Computed values

Compound, Space group, System, Functional, Remark, Result
amorphous indium zinc oxide with an atomic In:Zn ratio of 5:1, -, "O atom (of a hydroxyl; neighbours In at 2.27 Å (which has 5 O), In at 2.39 Å (6 O), In at 2.43 Å (6 O); H at 0.976 Å; 0.98 Å from the defect) at interstitial H (charge +1; as a hydroxyl; nearest metals In at 2.4 Å, In at 2.5 Å, In at 2.6 Å, In at 2.8 Å and In at 3.3 Å), broadening = 1 eV, energy calibrated to expt. ZnO peak", LAK with a full core hole on r²SCAN geometries, not checked against measurements; a learned potential made the glass, O K-edge σ_abs at peak 1 of 2 1.26 Mb; O K-edge XAS peak cross-section (peak 2 of 2) 0.89 Mb
the reaction Ni(dmap)2* → Ni(CH3N(CH3)CHCH(CH3)O)(dmap)* + H* on Ni/Si-terminated NiSi(111) precovered with 7.8 Ni per nm², -, "1.54 nm² cell, dmap: 1-dimethylamino-2-propoxide", RPBE//rev-vdW-DF2, the clean surface was searched harder than the layer; it binds differently on the clean surface, "ΔE_a,app (covered − clean), with gas-phase reference states 1.09 eV"
reaction SiF* → F* + Si* on Si-terminated tetragonal WSi2(112) precovered with 12.1 O per nm², -, surface cell area 1.24 nm², harmonic transition-state theory on r²SCAN+rVV10//rev-vdW-DF2, "the same calculation in rev-vdW-DF2 missed its lab check on clean surfaces' barriers; the surface itself rearranges; the layer rearranges into a higher form than its reference, and a lower one may exist; may include a further rebuilding of the surface", "log10 of the reverse rate constant in s⁻¹ at 300 °C, per site at unit coverages 0.9"
reaction MoH2Cp2(g) + 2/3 CH3OH(g) → Mo(s) + 10/3 CH3CCH(g) + 2/3 HCHO(g), -, -, r²SCAN+rVV10//rev-vdW-DF2, "this method missed its lab check, putting depositions too far uphill", "reaction energy (electronic) 5.41 eV; free energy of reaction, ΔG_r, at 200 °C and a partial pressure of 1 bar for each gas 3.02 eV; free energy of reaction, ΔG_r, at 300 °C and a partial pressure of 1 bar for each gas 2.55 eV; free energy of reaction, ΔG_r, at 400 °C and a partial pressure of 1 bar for each gas 2.09 eV"
cubic diindium trioxide, -, "nickel at the indium position, S6-symmetric In site, charge -1, 2 unpaired electrons", PBEsol (partly with r²SCAN force constants) + T-matrix, not checked against measurements; the defect's scattering is probably a little low; a charged defect's resonance can depend on the cell's size; leaves out scattering by the defect's spin or reorientation, "ν_res, lowest resonant scattering frequency of phonons, sharp or broad, from phase shifts 4.6 THz"
an extra Ta atom in amorphous Al2O3, -, "charge +1, mean over cells' lowest sites", r2SCAN, a learned potential made the glass, total magnetic moment 1.5 μB
the first intermediate in the aqueous cleavage of the Si-N bond of Si(NHSiH3)2(NH2)-NHSiH3 (a cluster model of silicon nitride) by H3PO4 with H3O⁺, -, "3 further explicit waters, etchant at 1 mol/L, its parts already together, associative path; at this point: adduct", B3LYP-D4/C-PCM, -, internuclear distance of the scissile Si–N bond to the leaving group 1.757 Å; Si-O bond length (entering group) 1.897 Å; angle between the newly formed bond and the leaving-group bond 88 degrees
o-hafnium(IV) oxide, Pca21, "aluminum at the hafnium position complexed with fluorine at the oxygen position, charge -1, spin 1/2, on the O site with 3 Hf at a mean 2.10 Å, about C1 symmetry, nucleus: Hf with 7 O at 2.05 to 2.23 Å, 3.42 Å from the atom with the most spin", PBEsol on HSE06 geometries, "hardly checked against measurements for such a metal; this charge is never the stable one; the electron may be partly the host's own; the orbital term is left out, and may be large; the isotropic part lacks core polarization", ¹⁷⁷Hf isotropic hyperfine parameter a_iso 32.8 MHz; ¹⁷⁷Hf dipolar HFC A_dip (A∥ = A_iso + 2A_dip) -1.09 MHz
polar o-ZrO2 co-doped on the cation sublattice with Sc (9.38%) and V (9.38%), -, "0 GPa, one Zr26Sc3V3O64 quasirandom supercell, lowest of the unconstrained ferroelectric switching paths found, 32 formula units", HSE06 on r²SCAN+rVV10 geometries, not checked against measurements, ferroelectric switching energy barrier 4.4 meV per formula unit
HfZrO4, Cmmm, Co on Hf's site, DD-RSH-CAM, -, "Co–O nearest-neighbour bond length for charge -1 2.02 Å; off-center distance of the Co dopant, charge state -1 0.00 Å; Co–O nearest-neighbour bond length for charge -2 2.14 Å; off-center distance of the Co dopant, charge state -2 0.00 Å"
alpha-quartz germanium(IV) oxide, P3121, "aluminum at the germanium position complexed with nitrogen at the oxygen position, charge state +1, C1 symmetry", PBEsol at r²SCAN's lattice, -, N–O bond length at the defect 1.326 Å
WZ Al0.75Y0.25N(0001) between (0001)-oriented hafnium plates with no voltage across them, -, "monodomain film with 8 cation planes, chemically ordered with the minority cation in zigzag chains, lattice mismatch taken up by straining the hcp Hf", r²SCAN+rVV10, not checked against measurements; the electrode is strained by up to 5.0%; an interface reacted, internal electric field along the film normal (positive along the polarization) 3.0 MV/cm
IrO2, P42/mnm, Ca on Ir's site, optB86b-vdW on r²SCAN geometries, not checked against measurements, "defect formation energy of dissolved Ca, chemical potentials fixed by bulk Ca and bulk Ir -3.55 eV"
clean W(110), -, "surface W atom (bonded to H and 10 W, and to Si of the adsorbate; level with the adsorbate-free surface's top heavy atom; one of 2 alike) beside intact adsorbed SiH2Cl2, surface concentration Γ = 0.88 nm⁻²", r²SCAN ΔSCF on r²SCAN+rVV10 geometries, "its lab check passed, but had no case like this; at best metastable, as a reacted form is lower", "W 4f7/2 binding energy (referenced to the Fermi level, calibrated to one measured line) 31.07 eV; E_B(W 4f7/2) − E_B(substrate W 4f7/2) -0.32 eV; W 4f7/2 XPS shift due to initial-state effects, measured from the substrate's own peak -0.25 eV; W 4f7/2 final-state shift vs. the substrate line -0.07 eV"
gaseous Sn(OH)4, -, name: tetrahydroxotin, G0W0@ωB97X-D3(BJ)//ωB97X-D3(BJ), not checked against measurements, "electron binding energy of occupied level 8, numbered downward from the highest with degenerate levels taken together 30.7 eV; electron binding energy of occupied level 9, numbered downward from the highest with degenerate levels taken together 31.3 eV"
Ge-doped anatase TiO2 (I41/amd) with 3.12% of the Ti sites substituted (9.1×10²⁰ cm⁻³), -, "neutral dopants in a periodic supercell, undoped r2SCAN lattice parameters, without SOC", LAK on r²SCAN geometries, not checked against measurements, "v_doped/v_undoped (conduction band velocity, supercell folding corrected, at the filling level for one electron per dopant) 0.97; conduction-band spectral weight after unfolding, at the energy one electron per impurity atom would reach 92 %; projection of the conduction band onto Ge atoms at the Fermi energy for one electron per dopant atom 0.0 %; contribution of the replaced host atom to the conduction band before doping, at the Fermi level for one electron per dopant 3.0 %"
single Ni adatom at a close-packed step on the Rh(100) surface, -, -, r²SCAN+rVV10, this method missed its lab check on metal adatoms; the program warned about an electronic state; the slab's magnetism may be an artefact, "step-foot adsorption energy, E_ads = E(slab+atom) − E(slab) − E(atom) -4.810 eV"
"solid Cr(C7H8)(C7H5N) (C7H8 has SMILES Cc1ccccc1, C7H5N has SMILES N#Cc1ccccc1)", -, "molecular crystal, space group Pbca, 8 formula units per primitive cell", rev-vdW-DF2, -, "mass per unit volume 1.560 g/cm3; min(a, b, c) 12.049 Å; second-longest unit-cell edge 12.900 Å; largest lattice constant 13.548 Å; Γ-point frequency of the lowest optical branch 14 cm^-1"
reaction NiCl2(g) + SiHCl3(g) → Ni(SiCl3)Cl(g) + HCl(g), -, -, PBE0-D3(BJ)//ωB97X-D3(BJ) (ωB97X-V for some structures), not checked against measurements; the saddle lies below the separated products, activation enthalpy at 298 K relative to the separated reactants on the singlet surface 78.1 kJ/mol
"TiO2(101) (anatase, clean surface)", -, "O atom (bonded to C, and to Ti of the surface) of intact adsorbed CoCp(CO)2, surface concentration Γ = 0.86 nm⁻²", PBEsol ΔSCF on r²SCAN+rVV10 geometries, "its lab check passed, but had no case like this", "E_B(O 1s) (adsorbate-free surface E_vac = 0, calibrated to one experimental line) 538.89 eV; E_B(O 1s) − E_B(substrate O 1s) 3.22 eV"
ScF3(100) surface at a six-coordinate site, -, "reaction Sc(py)2* + 3 F* → Sc vacancy + ScF3(py)2(g) (py = pyridine) at a top Sc atom (originally bonded to 6 F), 1.62 nm² surface cell", rev-vdW-DF2//r²SCAN+rVV10, not checked against measurements; a state may be metastable; includes a rearrangement of the surface; the vacancy's form may be peculiar to r2SCAN+rVV10, desorption energy (E_des) of the etch product 4.11 eV
the reaction (CH3)2NNH2* → N(CH3)2* + NH2* on Ru(0001) precovered with 2.9 CH2CHCH2 per nm², -, 1.02 nm² cell, harmonic transition-state theory on rev-vdW-DF2, "this method missed its lab check on clean surfaces' barriers; any barrier to entering the layer is left out; may be too fast, as any rise to the separated fragments isn't counted", decadic logarithm of the reactive sticking coefficient at 300 °C in the absence of blocking by the layer -0.1
Ti5Si3 (pentatitanium trisilicide), P63/mcm, antimony at the silicon position, optB86b-vdW on r²SCAN geometries, not checked against measurements, "defect formation energy of dissolved Sb, chemical potentials fixed by bulk Sb and bulk Si 0.95 eV"
amorphous phase of In-Ga-Zn-O with 1:2:1 cation stoichiometry, -, "In atom (bonded to 5 O; to 6 O without the defect; 2.11 Å from the defect) at an O vacancy (charge 0; the missing O was bonded to 2 In, 1 Ga and 1 Zn; nearest metals Zn at 1.7 Å, In at 2.1 Å, In at 2.1 Å, Ga at 2.5 Å and In at 3.3 Å)", r2SCAN, not checked against measurements; a learned potential made the glass; with the core hole its sign may differ, "In 1s binding energy shift in the initial-state approximation, relative to the In mean in the pristine film 0.15 eV; initial-state In 1s core-level binding energy shift relative to the same atom in the defect-free structure 0.46 eV"
H3O⁺-assisted cleavage of the Si–O bond by HF in water for the Si(GeH3)3-OH cluster model of SiGe, -, "1 M pre-complexed etchant, +3 explicit H2O, associative route", ωB97M-V/SMD//B3LYP-D4, "this method missed its lab check; rough, as its top isn't a saddle", "gas-phase electronic contribution to ΔG‡ at 25 °C -2.0 kJ/mol; continuum solvation contribution to the Gibbs energy of activation at 25 °C -16.9 kJ/mol; ΔZPE‡ at 25 °C 9.5 kJ/mol; ΔH‡_thermal (25 °C, excl. ZPE) 7.1 kJ/mol; entropic component of the activation free energy (−TΔS, 25 °C) 41.8 kJ/mol"
beta-ZrF4 (-111), -, "reaction ZrBr3* + F* + HBr(g) → ZrBr4* + HF(g) at a top Zr atom (originally bonded to 6 F), 1.80 nm² surface cell", RPBE//r²SCAN+rVV10, not checked against measurements; a state may be metastable, reaction energy of the ligand's uptake 1.41 eV
reaction Ti(HN(CH3)2)(N(CH3)2)2Cp(NH)* → Ti(N(CH3)2)2Cp(NH)* + HN(CH3)2* on N/Ti-terminated TiN(100), -, -, harmonic transition-state theory on r²SCAN+rVV10//rev-vdW-DF2, "the same calculation in rev-vdW-DF2 missed its lab check on barriers; only an estimate, as no saddle converged", "log10(k_1/s⁻¹), forward step, T = 200 °C 11.3; log10(k_1/s⁻¹), forward step, T = 300 °C 11.8; log10(k_1/s⁻¹), forward step, T = 400 °C 12.2; log10 of the reverse rate constant in s⁻¹ at 300 °C, per site at unit coverages 6.1"
interfacial diffusion of Ti along the N-terminated Ir(111)–TiN(111) coincidence boundary, -, "16:13 heterointerface supercell, azimuthal angle 13.9°, misfit strain of 0.8% and 0.8% accommodated in TiN", r2SCAN, this method missed its lab check; an idealized interface, substitutional titanium energy relative to the most stable titanium state there 0.69 eV; energy of the Ti interstitial/interstitialcy relative to the lowest-energy Ti configuration there 0.00 eV
solid Ti(C6H6NO)2(OiPr)2 (C6H6NO has SMILES Cc1cccc([O-])n1), -, "molecular crystal, sp. gr. P21/c, Z(primitive) = 8", PBE0-D4//rev-vdW-DF2, the same calculation in rev-vdW-DF2 missed its lab check on differences between like compounds, sublimation energy excluding zero-point and thermal contributions 124.8 kJ/mol; sublimation enthalpy at 298 K from the static energy with a −2RT correction 119.8 kJ/mol; D4 dispersion correction to the static sublimation energy 127.9 kJ/mol
GeH4 adsorbed on freestanding monolayer h-BN, -, 0.74 intact molecules per nm², RPBE-D3//r²SCAN+rVV10, not checked against measurements, adsorbate binding energy E_b (more negative = stronger binding) -0.20 eV
wurtzite GaN, P63mc, "Sn on Ga's site next to a vacancy of Ga, charge +1, spin 3/2, about Cs symmetry, nucleus: Ga with 4 N at 1.93 to 1.95 Å, 1.93 Å from the atom with the most spin, mean of 2 alike, the higher in isotropic coupling's size of 2 such", PBEsol on HSE06 geometries, the ground state is unsure, ⁶⁹Ga quadrupole coupling constant 8.79 MHz; ∫(ρ↑ − ρ↓) dV over the atom's Voronoi cell -0.002 electrons
"near-interface Si-O bond (regular, non-defective) in SiO2 on polar-face 4H-SiC, structural model 3", -, "0.2 Å into the amorphous SiO2 from interface 1, the Si face, (0001), of 4H-SiC against SiO2, total charge 0, reaction: Si-O + H2 → Si-H + H-O", RPBE, one path at one site in one model; not checked against measurements, forward activation energy 1.93 eV; backward barrier 1.91 eV; total-energy change from initial to final state 0.02 eV